Relaxed structures from a DFT study of a Ge dangling bond (backed by three Ge) near the interface of Al2O3 on Ge(001)

They can include metastable forms and reference structures, such as a clean host or a free molecule. Learned potentials proposed many of the starting structures, and made any amorphous part.

A reaction's end (Al52Ge96H5O90, charge -1), relaxed in r2SCAN:
243
Lattice="11.3521 0 0 0 11.3521 0 0.9681 0.4424 29.8057" pbc="T T T"
O 8.532 8.757 0.084
Ge 1.609 2.238 0.181
Ge 4.393 4.204 0.461
Ge 4.944 10.647 0.455
Ge 7.47 1.423 0.687
Ge 1.068 6.527 0.818
Ge 7.435 7.484 0.842
Ge 10.587 4.853 0.857
Ge 9.897 9.711 0.884
Ge 3.17 0.495 1.742
Ge 5.95 2.915 1.928
Ge 3.086 5.731 1.951
Ge 5.788 8.837 1.979
Ge 0.28 3.043 2.142
Ge 8.814 5.889 2.123
Ge 0.257 8.474 2.093
Ge 8.778 0.075 2.196
Ge 1.785 10.165 3.193
Ge 4.458 7.261 3.339
Ge 7.317 4.407 3.372
Ge 4.564 1.545 3.453
Ge 10.238 1.538 3.493
Ge 1.795 4.348 3.546
Ge 7.326 10.008 3.539
Ge 10.185 7.245 3.636
Ge 0.364 0.106 4.803
Ge 8.756 2.983 4.83
Ge 5.92 5.854 4.789
Ge 3.063 8.696 4.76
Ge 5.958 0.142 4.892
Ge 3.19 2.936 4.927
Ge 0.314 5.775 4.91
Ge 8.765 8.661 4.982
Ge 4.511 10.056 6.239
Ge 1.727 1.526 6.294
Ge 7.375 1.564 6.297
Ge 4.563 4.428 6.281
Ge 10.208 4.37 6.27
Ge 7.337 7.205 6.307
Ge 1.697 7.27 6.267
Ge 10.246 10.106 6.279
Ge 8.826 0.164 7.7
Ge 0.275 2.957 7.68
Ge 5.965 2.997 7.703
Ge 3.124 5.839 7.676
Ge 8.799 5.793 7.687
Ge 0.269 8.655 7.699
Ge 5.928 8.662 7.681
Ge 3.138 11.46 7.698
Ge 4.549 1.549 9.116
Ge 10.232 1.568 9.13
Ge 1.699 4.4 9.093
Ge 7.408 4.381 9.114
Ge 4.531 7.247 9.101
Ge 10.201 7.222 9.124
Ge 1.701 10.064 9.096
Ge 7.377 10.076 9.095
Ge 6.003 0.165 10.545
Ge 3.082 2.939 10.518
Ge 8.805 2.967 10.545
Ge 5.984 5.831 10.467
Ge 11.645 5.813 10.544
Ge 3.096 8.646 10.502
Ge 8.777 8.651 10.535
Ge 11.669 11.498 10.505
Ge 4.558 4.396 11.818
Ge 4.507 10.081 11.874
Ge 10.224 10.116 11.886
Ge 1.679 1.526 12.011
Ge 7.434 1.564 12.017
Ge 10.25 4.349 11.957
Ge 7.344 7.216 11.958
Ge 1.696 7.273 11.972
Ge 5.933 3.046 13.305
Ge 3.173 5.78 13.253
Ge 8.823 5.783 13.324
Ge 5.865 8.672 13.304
Ge 11.622 8.768 13.35
Ge 3.138 11.436 13.392
Ge 8.947 11.514 13.418
Ge 11.55 2.868 13.465
Ge 1.804 4.314 14.639
Ge 7.351 10.09 14.605
Ge 4.654 1.494 14.72
Ge 10.194 7.306 14.682
Ge 7.452 4.322 14.773
Ge 4.473 7.208 14.752
Ge 1.641 10.156 14.915
Ge 10.126 1.622 15.153
Ge 11.766 5.882 15.828
Ge 6.451 0.497 15.98
Ge 6.262 6.059 15.98
Ge 8.561 8.577 16.023
Ge 3.114 2.793 16.096
Ge 2.778 8.363 16.15
Ge 7.942 2.472 16.368
Ge 0.572 0.438 16.564
O 7.471 7.236 16.669
O 1.495 7.061 16.824
H 11.042 5.192 16.999
O 1.775 1.909 17.084
O 6.386 3.138 17.37
O 9.11 9.501 17.373
H 5.938 11.526 17.371
O 3.583 9.129 17.465
O 3.592 3.547 17.639
O 5.778 5.849 17.711
O 8.713 2.322 18.056
O 11.716 10.996 18.083
O 6.483 9.152 18.184
Al 5.256 4.222 18.387
Al 6.606 7.346 18.535
Al 1.849 3.143 18.565
Al 1.001 6.753 18.586
Al 4.791 9.176 18.68
O 1.698 5.084 18.798
Al 7.059 2.413 18.975
O 11.417 3.054 18.975
Al 8.358 9.367 18.98
O 5.784 1.28 19.215
O 1.277 8.322 19.19
O 10.758 6.201 19.326
O 8.147 7.572 19.378
Al 11.706 9.777 19.382
Al 9.873 2.211 19.534
O 5.066 7.676 19.566
O 6.618 3.958 19.718
O 4.374 4.771 19.819
O 10.07 9.158 19.829
O 4.465 10.395 19.917
Al 11.204 4.571 20.03
O 7.713 10.653 20.034
O 2.502 3.002 20.215
Al 6.03 11.293 20.211
O 8.113 1.885 20.346
Al 2.718 4.918 20.325
Al 9.793 7.43 20.321
O 10.269 0.688 20.548
O 9.776 3.73 20.681
O 1.367 10.695 20.689
Al 5.635 4.422 21.129
O 2.963 6.57 21.069
Al 3.105 10.474 21.081
O 1.07 4.957 21.272
Al 4.534 7.493 21.259
Al 8.543 11.656 21.35
Al 8.419 3.108 21.613
Al 11.625 0.438 21.65
O 5.662 6.122 21.688
O 11.178 7.372 21.718
O 8.783 6.965 21.801
Al 2.733 2.387 21.868
Al 1.407 6.602 21.922
O 3.463 0.65 22.005
O 3.52 8.984 21.989
O 6.283 11.528 21.981
O 4.578 3.295 22.052
O 6.259 8.51 22.094
O 0.977 1.893 22.313
O 7.271 4.209 22.327
Al 7.081 6.973 22.276
O 8.824 1.656 22.573
O 8.509 10.326 22.669
Al 10.038 7.093 23.049
Al 4.922 0.599 23.052
Al 6.773 9.854 23.115
O 11.281 10.882 23.148
O 2.589 3.246 23.492
O 1.749 6.667 23.579
Al 3.86 9.061 23.748
Al 4.312 3.455 23.806
O 5.118 10.37 23.845
O 7.412 6.435 23.943
Al 9.771 10.243 23.971
Al 0.913 2.674 24.054
Al 7.128 4.578 24.092
O 10.388 5.769 24.208
O 9.995 8.447 24.167
O 4.847 1.825 24.301
Al 8.871 1.818 24.29
O 10.301 2.87 24.419
O 4.466 7.592 24.353
O 5.321 4.771 24.51
O 7.384 2.756 24.556
O 2.59 9.993 24.626
Al 1.058 10.907 24.562
Al 12.134 5.914 24.715
O 7.142 9.103 24.832
O 1.352 1.219 25.044
O 9.025 11.549 24.991
O 0.856 4.224 25.166
Al 9.957 4.38 25.382
Al 4.923 6.344 25.423
Al 7.663 7.455 25.372
O 11.205 10.071 25.572
O 8.175 4.703 25.66
Al 10.713 8.268 25.932
Al 5.19 1.453 26.046
O 12.011 7.017 26.089
O 6.585 11.705 26.168
Al 7.319 3.232 26.318
Al 6.427 9.95 26.279
O 3.737 0.557 26.421
O 9.057 7.633 26.415
Al 3.254 10.131 26.355
O 6.363 6.865 26.465
O 2.748 3.099 26.679
O 3.784 5.91 26.691
Al 8.393 11.652 26.734
Al 2.155 1.416 26.808
O 5.68 2.959 26.799
O 8.52 2.123 26.888
Al 0.904 3.808 26.948
O 4.882 9.57 26.945
O 10.447 4.031 27.047
O 2.757 8.506 26.961
Al 2.111 6.867 27.241
O 1.706 10.926 27.215
O 7.92 9.939 27.322
O 11.908 2.109 27.42
Al 11.274 10.572 27.444
Al 3.416 4.414 27.582
O 9.967 11.711 27.597
O 1.727 5.159 27.734
O 10.726 8.904 27.656
Al 10.132 2.25 27.76
Al 8.997 8.661 27.962
Al 6.42 6.793 28.281
Al 3.884 8.576 28.434
O 2.694 1.289 28.874
O 6.32 5.168 28.908
O 8.008 7.465 28.909
H 5.596 10.483 28.916
O 2.523 7.304 28.968
Al 2.163 10.996 28.995
H 1.536 3.437 29.143
O 5.241 7.732 29.054
O 3.94 3.878 29.296
H 11.044 4.941 29.279
O 11.79 10.8 29.313
O 9.605 2.576 29.424
O 3.307 9.866 29.471
O 7.322 0.732 29.68

A reaction's end (Al52Ge96H5O90, charge -1), relaxed in r2SCAN:
243
Lattice="11.3521 0 0 0 11.3521 0 0.9681 0.4424 29.8057" pbc="T T T"
O 8.519 8.728 0.088
H 10.801 1.132 0.156
H 10.248 1.604 0.305
Ge 10.474 4.755 0.333
Ge 4.99 10.548 0.443
Ge 4.375 4.253 0.505
Ge 2.023 1.989 0.579
Ge 7.411 1.447 0.664
Ge 0.978 6.432 0.793
Ge 7.48 7.406 0.856
Ge 9.879 9.68 0.891
Ge 3.335 0.321 1.905
Ge 5.953 2.953 1.941
Ge 0.276 3.185 1.93
Ge 3.053 5.786 1.952
Ge 8.921 5.771 2.026
Ge 5.851 8.793 1.983
Ge 0.249 8.428 2.063
Ge 8.792 0.109 2.15
Ge 1.731 10.119 3.221
Ge 4.469 7.267 3.338
Ge 10.311 1.605 3.372
Ge 7.353 4.439 3.358
Ge 4.624 1.598 3.512
Ge 1.782 4.343 3.493
Ge 7.35 10.044 3.518
Ge 10.16 7.207 3.595
Ge 0.352 0.155 4.773
Ge 8.802 2.99 4.775
Ge 5.939 5.865 4.779
Ge 3.079 8.696 4.762
Ge 5.99 0.146 4.911
Ge 3.172 2.964 4.92
Ge 0.314 5.771 4.872
Ge 8.779 8.668 4.946
Ge 1.695 7.261 6.245
Ge 4.521 10.066 6.24
Ge 10.253 10.118 6.249
Ge 1.733 1.534 6.285
Ge 7.424 1.584 6.275
Ge 4.573 4.44 6.267
Ge 10.219 4.376 6.252
Ge 7.35 7.226 6.291
Ge 3.145 0.118 7.692
Ge 8.843 0.17 7.69
Ge 0.281 2.967 7.671
Ge 5.988 3.006 7.677
Ge 3.131 5.846 7.665
Ge 8.811 5.805 7.668
Ge 0.277 8.665 7.672
Ge 5.939 8.667 7.677
Ge 4.566 1.562 9.098
Ge 10.242 1.575 9.124
Ge 1.705 4.408 9.085
Ge 7.42 4.393 9.099
Ge 10.211 7.234 9.108
Ge 4.536 7.253 9.094
Ge 1.706 10.068 9.083
Ge 7.387 10.087 9.087
Ge 6.011 0.174 10.537
Ge 3.094 2.948 10.506
Ge 8.813 2.978 10.537
Ge 5.991 5.836 10.458
Ge 11.651 5.823 10.537
Ge 3.102 8.653 10.495
Ge 8.785 8.658 10.525
Ge 11.677 11.503 10.497
Ge 4.565 4.404 11.813
Ge 7.351 7.223 11.95
Ge 4.513 10.09 11.867
Ge 10.231 10.124 11.881
Ge 1.689 1.532 12.002
Ge 7.44 1.573 12.01
Ge 10.257 4.358 11.953
Ge 1.701 7.281 11.968
Ge 3.178 5.786 13.248
Ge 5.938 3.053 13.303
Ge 8.827 5.788 13.322
Ge 5.871 8.678 13.297
Ge 11.626 8.776 13.348
Ge 3.145 11.442 13.388
Ge 8.952 11.523 13.414
Ge 11.556 2.873 13.459
Ge 1.809 4.32 14.636
Ge 7.356 10.097 14.6
Ge 4.657 1.501 14.72
Ge 4.477 7.215 14.749
Ge 10.195 7.314 14.68
Ge 7.457 4.327 14.775
Ge 1.647 10.162 14.914
Ge 10.129 1.63 15.153
Ge 11.768 5.887 15.824
Ge 6.454 0.5 15.977
Ge 6.262 6.063 15.98
Ge 8.56 8.583 16.024
Ge 3.115 2.799 16.098
Ge 2.78 8.366 16.151
Ge 7.94 2.476 16.378
Ge 0.573 0.441 16.565
O 7.468 7.243 16.672
O 1.496 7.063 16.826
H 11.045 5.196 16.994
O 1.775 1.914 17.088
O 6.385 3.135 17.376
O 9.103 9.506 17.378
H 5.939 11.52 17.366
O 3.581 9.129 17.471
O 3.591 3.55 17.644
O 5.775 5.851 17.712
O 8.709 2.318 18.07
O 11.72 10.996 18.084
O 6.478 9.155 18.192
Al 5.254 4.224 18.392
Al 6.602 7.348 18.536
Al 1.845 3.144 18.569
Al 0.994 6.751 18.585
Al 4.786 9.175 18.688
O 1.693 5.084 18.807
Al 7.055 2.413 18.988
O 11.413 3.054 18.984
Al 8.351 9.372 18.984
O 5.778 1.283 19.229
O 1.272 8.317 19.196
O 10.752 6.198 19.328
O 8.142 7.574 19.383
Al 11.703 9.775 19.382
Al 9.869 2.212 19.546
O 5.062 7.675 19.573
O 6.611 3.961 19.717
O 4.369 4.768 19.828
O 10.066 9.16 19.829
O 4.459 10.39 19.929
Al 11.202 4.571 20.038
O 7.707 10.656 20.042
O 2.498 3.003 20.222
Al 6.024 11.293 20.221
Al 2.714 4.921 20.332
Al 9.788 7.431 20.321
O 8.107 1.889 20.367
O 10.261 0.686 20.558
O 9.78 3.725 20.7
O 1.362 10.691 20.694
Al 5.633 4.416 21.132
O 2.962 6.571 21.08
Al 3.099 10.468 21.093
O 1.066 4.964 21.282
Al 4.533 7.494 21.268
Al 8.536 11.657 21.363
Al 8.427 3.101 21.64
Al 11.619 0.431 21.654
O 5.654 6.116 21.696
O 11.171 7.378 21.711
O 8.779 6.968 21.808
Al 2.731 2.379 21.868
Al 1.402 6.615 21.922
O 3.457 0.645 22.015
O 3.512 8.983 22.009
O 6.276 11.521 21.994
O 4.587 3.281 22.064
O 6.243 8.502 22.101
O 0.97 1.888 22.314
O 7.273 4.219 22.32
Al 7.076 6.968 22.274
O 8.82 1.646 22.602
O 8.502 10.308 22.665
Al 10.042 7.095 23.048
Al 4.915 0.593 23.066
Al 6.763 9.848 23.117
O 11.28 10.871 23.153
O 2.582 3.243 23.486
O 1.72 6.709 23.584
Al 4.303 3.444 23.815
Al 3.85 9.056 23.771
O 7.396 6.433 23.943
O 5.113 10.363 23.858
Al 0.899 2.687 24.042
Al 9.764 10.226 23.958
Al 7.104 4.582 24.081
O 10.391 5.773 24.212
O 10.008 8.44 24.175
O 4.819 1.81 24.327
Al 8.86 1.822 24.331
O 10.298 2.891 24.409
O 4.435 7.581 24.385
O 7.348 2.765 24.529
O 5.301 4.765 24.524
O 2.589 10.009 24.65
Al 1.047 10.9 24.569
Al 12.137 5.918 24.721
O 7.136 9.094 24.834
O 1.326 1.226 25.042
O 9.03 11.523 24.983
O 0.889 4.232 25.169
Al 9.93 4.398 25.369
Al 4.893 6.329 25.45
Al 7.642 7.443 25.379
O 8.153 4.705 25.649
O 11.219 10.055 25.593
Al 10.714 8.245 25.947
Al 5.18 1.444 26.07
O 12.016 6.971 26.136
O 6.585 11.702 26.176
Al 7.306 3.228 26.292
Al 6.419 9.943 26.278
O 9.046 7.614 26.411
Al 3.239 10.134 26.385
O 3.721 0.569 26.48
O 6.339 6.86 26.473
O 8.565 2.112 26.732
O 2.762 3.087 26.682
O 3.757 5.867 26.725
Al 8.405 11.63 26.716
Al 2.115 1.433 26.758
O 5.687 2.945 26.826
Al 0.896 3.834 26.947
O 4.871 9.573 26.934
O 10.441 4.057 27.02
O 2.733 8.505 26.984
O 1.686 10.977 27.234
Al 2.129 6.832 27.283
O 7.918 9.927 27.322
O 11.908 2.157 27.452
Al 11.259 10.555 27.46
Al 3.442 4.348 27.647
O 9.968 11.728 27.607
Al 10.108 2.283 27.718
O 10.705 8.887 27.657
O 1.752 5.083 27.855
Al 8.981 8.634 27.969
Al 6.396 6.808 28.29
Al 3.857 8.581 28.464
O 6.216 5.177 28.883
O 7.999 7.433 28.913
H 5.541 10.496 28.891
O 2.569 1.367 29.045
O 2.559 7.291 28.987
Al 2.137 11.035 29.008
O 5.257 7.793 29.065
O 9.368 2.687 29.288
O 11.78 10.721 29.303
O 3.944 3.776 29.381
O 3.306 9.92 29.45
O 7.273 0.736 29.674

A reaction's end (Al52Ge96H5O90, charge -1), relaxed in r2SCAN:
243
Lattice="11.3521 0 0 0 11.3521 0 0.9681 0.4424 29.8057" pbc="T T T"
O 8.398 8.971 0.066
Ge 2.142 1.914 0.537
Ge 4.405 4.252 0.488
Ge 5.158 10.422 0.474
Ge 7.961 7.186 0.58
Ge 7.482 1.407 0.708
Ge 1.047 6.511 0.836
Ge 9.835 9.766 0.848
Ge 10.62 4.785 0.855
Ge 6.137 8.566 1.83
Ge 3.423 0.202 1.869
Ge 5.967 2.913 1.93
Ge 0.397 2.969 1.976
Ge 3.101 5.766 1.962
Ge 0.18 8.455 2.049
Ge 8.796 0.085 2.237
Ge 8.87 5.686 2.289
Ge 1.751 10.074 3.205
Ge 4.571 7.278 3.28
Ge 10.327 1.539 3.434
Ge 4.636 1.539 3.494
Ge 1.823 4.301 3.486
Ge 7.312 4.303 3.486
Ge 7.353 9.94 3.509
Ge 10.207 7.199 3.66
Ge 3.125 8.645 4.73
Ge 0.387 0.09 4.797
Ge 5.925 5.833 4.805
Ge 6.012 0.082 4.889
Ge 3.201 2.916 4.92
Ge 8.823 2.913 4.853
Ge 0.363 5.73 4.89
Ge 8.79 8.636 4.988
Ge 1.75 7.223 6.249
Ge 4.532 10.029 6.232
Ge 1.754 1.498 6.293
Ge 7.433 1.493 6.303
Ge 10.242 4.35 6.269
Ge 4.583 4.395 6.286
Ge 7.362 7.178 6.31
Ge 10.28 10.07 6.278
Ge 0.3 2.932 7.681
Ge 6.008 2.958 7.682
Ge 3.153 5.805 7.688
Ge 8.827 5.77 7.687
Ge 0.312 8.616 7.68
Ge 5.947 8.633 7.68
Ge 3.166 11.434 7.696
Ge 8.863 11.463 7.722
Ge 4.581 1.527 9.108
Ge 10.256 1.544 9.134
Ge 1.717 4.375 9.099
Ge 7.432 4.355 9.106
Ge 4.554 7.222 9.107
Ge 10.229 7.203 9.119
Ge 1.725 10.036 9.088
Ge 7.394 10.04 9.105
Ge 3.109 2.918 10.514
Ge 8.824 2.947 10.545
Ge 6.009 5.805 10.467
Ge 11.662 5.793 10.546
Ge 3.116 8.625 10.504
Ge 8.798 8.623 10.538
Ge 0.342 11.472 10.502
Ge 6.024 11.496 10.547
Ge 4.574 4.381 11.819
Ge 4.522 10.066 11.876
Ge 10.238 10.101 11.883
Ge 1.701 1.507 12.007
Ge 7.448 1.55 12.02
Ge 10.264 4.333 11.958
Ge 7.362 7.194 11.961
Ge 1.708 7.259 11.973
Ge 5.942 3.032 13.311
Ge 3.187 5.769 13.251
Ge 8.839 5.768 13.331
Ge 5.882 8.658 13.303
Ge 11.63 8.756 13.352
Ge 3.152 11.422 13.396
Ge 8.964 11.504 13.416
Ge 11.566 2.853 13.459
Ge 1.811 4.309 14.635
Ge 7.363 10.088 14.601
Ge 4.655 1.487 14.732
Ge 10.198 7.301 14.689
Ge 7.45 4.326 14.778
Ge 4.475 7.207 14.753
Ge 1.64 10.155 14.915
Ge 10.127 1.626 15.147
Ge 11.772 5.876 15.828
Ge 6.46 0.493 15.98
Ge 6.259 6.064 15.987
Ge 8.561 8.578 16.03
Ge 3.11 2.792 16.102
Ge 2.774 8.365 16.148
Ge 7.931 2.482 16.366
Ge 0.564 0.445 16.562
O 7.462 7.246 16.678
O 1.492 7.064 16.826
H 11.05 5.18 16.996
O 1.765 1.917 17.089
O 6.363 3.153 17.37
O 9.094 9.51 17.381
H 5.964 11.517 17.375
O 3.573 9.141 17.461
O 3.573 3.562 17.642
O 5.764 5.863 17.716
O 8.694 2.34 18.053
O 11.698 11.01 18.082
O 6.464 9.167 18.191
Al 5.234 4.238 18.39
Al 6.584 7.362 18.541
Al 1.83 3.16 18.564
Al 0.981 6.773 18.585
Al 4.77 9.194 18.685
O 1.674 5.102 18.807
Al 7.033 2.429 18.97
O 11.398 3.072 18.974
Al 8.333 9.385 18.986
O 5.757 1.297 19.214
O 1.257 8.341 19.188
O 10.737 6.222 19.32
O 8.124 7.589 19.387
Al 11.683 9.794 19.383
Al 9.851 2.235 19.53
O 5.04 7.694 19.57
O 6.592 3.97 19.725
O 4.351 4.794 19.819
O 10.047 9.178 19.834
O 4.439 10.413 19.921
Al 11.186 4.593 20.025
O 7.687 10.674 20.04
O 2.479 3.023 20.216
Al 6.004 11.314 20.215
O 8.089 1.906 20.34
Al 2.696 4.938 20.331
Al 9.772 7.448 20.324
O 10.243 0.714 20.546
O 9.748 3.758 20.67
O 1.34 10.719 20.689
Al 5.607 4.447 21.132
O 2.94 6.588 21.085
Al 3.078 10.498 21.084
Al 8.523 0.333 21.349
O 1.045 4.976 21.278
Al 4.508 7.519 21.265
Al 11.6 0.466 21.646
Al 8.383 3.143 21.597
O 5.637 6.147 21.689
O 11.152 7.387 21.709
O 8.759 6.994 21.809
Al 2.699 2.413 21.87
Al 1.38 6.623 21.928
O 3.427 0.677 22.009
O 3.488 9.01 21.997
O 6.246 11.553 21.987
O 4.542 3.326 22.056
O 6.224 8.538 22.093
O 0.941 1.925 22.312
O 7.238 4.235 22.33
Al 7.055 7.004 22.273
O 8.793 1.698 22.567
O 8.48 10.36 22.671
Al 4.886 0.629 23.059
Al 10.02 7.125 23.051
Al 6.739 9.889 23.107
O 11.25 10.92 23.145
O 2.546 3.284 23.487
O 1.695 6.717 23.591
Al 4.267 3.492 23.808
Al 3.823 9.089 23.758
O 7.372 6.465 23.941
O 5.081 10.4 23.85
Al 0.869 2.724 24.05
Al 9.742 10.279 23.974
Al 7.084 4.614 24.094
O 10.358 5.805 24.223
O 10.002 8.487 24.154
O 4.795 1.859 24.305
Al 8.835 1.867 24.28
O 10.265 2.925 24.422
O 4.407 7.612 24.366
O 5.275 4.803 24.514
O 7.343 2.795 24.568
O 2.556 10.034 24.635
Al 1.023 10.942 24.556
Al 12.101 5.947 24.732
O 7.098 9.141 24.819
O 1.295 1.263 25.044
O 8.991 11.601 24.984
O 0.847 4.262 25.188
Al 9.904 4.427 25.396
Al 4.857 6.364 25.442
Al 7.598 7.489 25.37
O 11.181 10.107 25.569
O 8.126 4.745 25.669
Al 10.689 8.293 25.937
O 6.537 0.42 26.15
Al 5.132 1.505 26.052
O 11.979 7.003 26.145
Al 6.375 10.014 26.248
Al 7.267 3.277 26.331
O 3.69 0.597 26.445
O 9.014 7.692 26.372
Al 3.209 10.158 26.369
O 6.298 6.896 26.46
O 2.74 3.116 26.656
O 3.726 5.891 26.717
Al 8.354 11.715 26.723
Al 2.097 1.462 26.761
O 5.616 3.018 26.809
O 8.47 2.181 26.919
O 4.842 9.61 26.928
Al 0.879 3.856 26.968
O 10.418 4.072 27.049
O 2.713 8.517 26.969
O 1.665 10.992 27.215
Al 2.091 6.844 27.29
O 7.869 10.014 27.285
Al 11.232 10.614 27.44
O 11.906 2.182 27.483
O 9.947 0.426 27.558
Al 3.437 4.361 27.627
O 10.663 8.96 27.64
Al 10.107 2.296 27.773
O 1.743 5.098 27.878
Al 8.926 8.731 27.915
Al 6.359 6.841 28.28
Al 3.817 8.616 28.448
O 7.933 7.522 28.818
O 6.256 5.196 28.88
H 5.57 10.485 28.93
O 2.596 1.387 28.978
O 2.463 7.347 28.99
Al 2.112 11.07 28.989
O 5.159 7.749 29.057
H 10.989 4.916 29.307
O 11.75 10.851 29.294
O 9.594 2.594 29.443
O 3.962 3.777 29.37
O 3.263 9.942 29.447
H 10.237 7.203 29.552
O 7.329 0.734 29.682
